Na2Li2AgCl5 (space group Immm); r²SCAN; cell volume per atom 20 Å³ per atom
TiGe2N4 (space group R-3m); r²SCAN; cell volume per atom 11 Å³ per atom
Ti8ReFe7 (space group Pm-3m); r²SCAN; cell volume per atom 13 Å³ per atom
NbRuWTe6 (space group P21); r2SCAN+rVV10; cell volume per atom 26 Å³ per atom